First-principles data

Compound, Symmetry, Case, Method, Remark, ΔH_f (E_F = E_VBM + E_g/2) [eV]
orthorhombic Ca₃B₂N₄, "Pnnm, No. 58", "Ca vacancy defect (VCa), site 2a at 0 0 0, in the growth that favours it most", r2SCAN with HSE06 band edges, further charges may be stable, 2.58